formula, system, functional, remark, result
β-Si₃N₄ (0001) slab with 6.0 surface NH₂ and 6.0 surface NH per square nanometer, "etch step (*N)2(*NH)SiF + HF(g) + HF(g) → (*N)(*NH)SiF2 + *NH + HF(g) (HF breaking the Si-N back bond (to *N), with a second HF as the proton's relay), 1.50 nm² supercell", HSE06-D3(BJ)//r²SCAN+rVV10, r2SCAN+rVV10 missed its lab check on barriers; a barrierless path may exist; a higher saddle may lie on the way; the saddle covers only part of the step, activation barrier (from the adsorbed state) 1.69 eV; transition-state energy (relative to the separated reactants) 0.11 eV; reverse barrier (from the adsorbed products) 0.23 eV
"alpha-cristobalite SiO₂ (101) surface, single silanol coverage 4.9 /nm²", "reaction O-Mn(C5H5)* + H2O → O-Mn(OH)* + CpH (co-reactant's ligand exchange; following O-H* + MnCp2 → O-Mn(C5H5)* + CpH; the grafted Mn is bonded to one O and one OH of the surface), 1.63 nm² supercell", RPBE//r²SCAN+rVV10, r2SCAN+rVV10 missed its lab check on barriers; a lower path may exist; the reference surface isn't in its lowest form; the reference surface relaxed to a lower form, "activation barrier (from the adsorbed state) 0.52 eV; transition-state energy (relative to the separated reactants) 0.23 eV; reverse barrier (from the adsorbed products) 0.56 eV; overall barrier (largest rise from any state to a later one, desorption included) 0.52 eV"